Q: What does LDA give for Y4N2S2Se (C2/m, monoclinic)?
A: The calculated maximum gap around the Fermi energy is 1.317 eV and the calculated occupied-unoccupied gap is 1.317 eV.

Task: estimate the PBEsol result for the Sr2CuP2O8(001) surface (C2/m, monoclinic) (12.6 Å thick) (remark: not the ground state).
Answer: net spin moment 0.08 μB per atom

Task: estimate the HSE06 result for a neutral Zn vacancy (next to 2 Pd and 8 Zn) in ZrPdZn11 (P-1) (26-atom cell, from the pure elements) (remark: doubtful: it includes the strain energy of another functional's geometry).
Answer: energy of formation 0.95 eV

Q: What does r2SCAN give for the Nb4Pt(100) surface (Fmmm, orthorhombic) (5.2 Å thick) (remark: doubtful)?
A: The density of states within about 0.2 eV of the Fermi energy is 0.874 states/eV per atom.

Task: estimate the LDA result for Hf4SiC2 (Cmcm, orthorhombic) (remark: doubtful: it includes the strain energy of another functional's geometry).
Answer: ΔHf -0.89 eV per atom

Task: estimate the PET-OMat-S (machine-learned potential) result for KNa2P (Pmmn, orthorhombic).
Answer: lowest ω_opt(Γ) (< 0 if imaginary) 48.02 1/cm

Task: estimate the r2SCAN+rVV10 result for neutral V_Mo (site 1 of 3) in TaMo3Se7Te (P3m1, trigonal) (supercell size: 36 atoms, reference: pure elements).
Answer: energy of formation 4.17 eV

Task: estimate the r2SCAN result for Sc4Pb5Ge3 (Cm, monoclinic).
Answer: volume 23.2 Å³ per atom

Q: What does optB86b-vdW give for MnPdCo6 (P-6m2, hexagonal)?
A: The density of states within about 0.4 eV of the Fermi energy is 1.303 states/eV per atom, the degree of spin polarisation around EF is -42.76 % and the maximum atom-resolved spin moment is 3.003 μB.

Task: estimate the HSE06 result for the AgGeSiP3(010) surface (Cm, monoclinic) (7.5 Å thick).
Answer: calculated bandgap 0.75 eV

Q: What does r2SCAN give for Ni_Rh in YRhPt (C2/m, monoclinic) (1/12 substitution)?
A: The lattice constant a is 9.196 Å, the b-axis lattice constant is 5.367 Å, the c is 5.317 Å, the average distance from the dopant site to its 6 nearest neighbors is 2.597 Å and the change in average atomic volume is -0.556 %.

Task: estimate the SevenNet-0 (machine-learned potential) result for the rock salt zirconium nitride(001) surface (Fm-3m, cubic) (20.5 Å thick).
Answer: γ_surf 1.10 J/m2